A pair made of tungsten incorporated on the hafnium sublattice and strontium incorporated on the hafnium sublattice in monoclinic hafnium oxide (charge -2, spin 1, about C1 symmetry, nucleus: Hf with 7 O at 2.06 to 2.26 Å, 3.4 Å from the atom with the most spin) was studied in HSE06 (remark: hardly checked against measurements for such a metal; the isotropic part lacks core polarization), where its ¹⁷⁷Hf A-tensor eigenvalue of smallest magnitude equals 5.91 MHz, its hafnium-177 hyperfine interaction tensor eigenvalue with the middle absolute value equals 6.36 MHz and its principal component of A(¹⁷⁷Hf) with the largest absolute value equals 6.68 MHz.